DFT results

Within r2SCAN+U, BiMn2O6P (Pnma, #62) (T/K = 300) is found to have a median lifetime (heat carriers along the worst direction) of 12 ps.

K2AlSO4F3 (Pbcn, #60) (T/K = 300) was studied in r²SCAN, where its median lifetime (heat carriers) equals 1.3 ps.

Within r²SCAN, RuMg2H4 (Cmcm, #63) (T/K = 300) is found to have a median lifetime (heat carriers) of 7.7 ps.

Ce2CN4 (P-3m1, #164) (T/K = 300) was studied in r²SCAN, where its median lifetime (heat carriers along the worst direction) equals 19 ps.

MoO5S (P-1, #2) (T/K = 300) was studied in r2SCAN+U, where its median lifetime (heat carriers along the worst direction) equals 9.0 ps.

Within r²SCAN, LiBO4H4 (Pbca, #61) (T/K = 300) is found to have a median lifetime (heat carriers) of 7.0 ps.

sulfohalite (Na6S2O8ClF) (T/K = 300) was studied in r²SCAN, where its median lifetime (heat carriers) equals 2.1 ps.

CuSeO4 (P-1, #2) (T/K = 300) was studied in r²SCAN, where its median lifetime (heat carriers along the worst direction) equals 4.8 ps.

Mo2FeNaO8 (C2/c, #15) (T/K = 300) was studied in r2SCAN+U, where its median lifetime (heat carriers along the best direction) equals 2.1 ps.

Within r2SCAN+U, V3BaO8 (P21/m, #11) (T/K = 300) is found to have a median lifetime (heat carriers along the best direction) of 0.68 ps.

Within r2SCAN+rVV10, Pd(NO3)2 (P21/c) (at 300 K) is found to have a median lifetime (heat carriers along the best direction) of 5.2 ps.

SrN (C2/m) (at 300 K) was studied in r²SCAN, where its median lifetime (heat carriers along the best direction) equals 6.3 ps.

Within r²SCAN, Ca4(CN2)N2 (Pnma) (at 300 K) is found to have a median lifetime (heat carriers along the best direction) of 2.0 ps.

K2PdS2O8 (P-1, #2) (T/K = 300) was studied in r²SCAN, where its median lifetime (heat carriers along the worst direction) equals 4.0 ps.

LaP5O14 (P21/c, #14) (T/K = 300) was studied in r²SCAN, where its median lifetime (heat carriers along the best direction) equals 1.9 ps.

Sc2(SeO3)3 (P63/m) (at 300 K) was studied in r²SCAN, where its median lifetime (heat carriers along the best direction) equals 4.6 ps.

olivine-type ScLiSiO4 (T/K = 300) was studied in r²SCAN, where its median lifetime (heat carriers) equals 5.0 ps.

AgFe(SeO4)2 (C2/m) (at 300 K) was studied in r2SCAN+U, where its median lifetime (heat carriers along the best direction) equals 0.99 ps.

Within r²SCAN, Zr(C2O4)(OH)2 (C2/c, #15) (T/K = 300) is found to have a median lifetime (heat carriers along the worst direction) of 10 ps.

BaAu2(SO4)4 (C2/m) (at 600 K) was studied in r²SCAN, where its median lifetime (heat carriers along the best direction) equals 1.7 ps.

FeH2P2O7 (C2/c, #15) (T/K = 600) was studied in r2SCAN+U, where its median lifetime (heat carriers) equals 2.3 ps.

Within r2SCAN+U, RbMoS2O8 (P-3, #147) (T/K = 300) is found to have a median lifetime (heat carriers along the worst direction) of 4.7 ps.

AgNiS2O8 (P-1, #2) (T/K = 300) was studied in r2SCAN+U, where its median lifetime (heat carriers along the worst direction) equals 2.8 ps.

Ni3(PO4)2·8H2O (C2/m, #12) (T/K = 300) was studied in r2SCAN+U+rVV10, where its median lifetime (heat carriers along the best direction) equals 5.7 ps.